First-principles data

1. Rb2CrF5 in Pnma: r2SCAN+U electron density of states mass 30 m_e, effective density of conduction states at 300 K 4.1e+21 per cm³, distance to the next conduction band of its spin 0.00 eV, hole density of states mass 40 m_e, effective density of valence states at 300 K 6.3e+21 per cm³, distance to the next valence band of its spin 0.00 eV
2. LaNiPdP2 in P4/nmm: r2SCAN interband ε2 (0.5 eV) 51, interband ε2 (0.75 eV) 36, interband ε2 (1 eV) 35, interband ε2 (1.25 eV) 21, interband ε2 (1.5 eV) 14, interband ε2 (2 eV) 16
3. Cs3Re2OCl10 in I4/mmm: r2SCAN+rVV10 electrons per atom (filled shells, Cl 3p) 5.5, band centre from the valence band top (filled shells, Cl 3p) -3.00 eV
4. TiS2 in R-3m: GW (G₀W₀@HSE06) calculated least direct gap 1.31 eV, quasiparticle weight at valence top 0.75, quasiparticle weight at conduction bottom 0.72
5. C14H24Ag2F4O4S4 in P-1: r2SCAN + spin-orbit coupling valence spin splitting 0.00 meV, valence spin splitting coefficient α 0.00 eV Å, conduction spin splitting 0.00 meV, conduction spin splitting coefficient α 0.00 eV Å
6. Ta-Ni-Ir compound Ta4NiIr in I422: r2SCAN calculated band gap with spin-orbit coupling 0.00 eV
7. calcium lead osmium oxide Ca2PbOsO6 in R3: r2SCAN calculated whole band gap of the insulating spin 1.68 eV
8. calcium iron rhodium oxide Ca3FeRhO6 in R-3c: r2SCAN+U nearest neighbours (Rh–O) 2.02 Å, nearest neighbours (Fe–O) 2.08 Å, nearest neighbours (Ca–O) 2.31 Å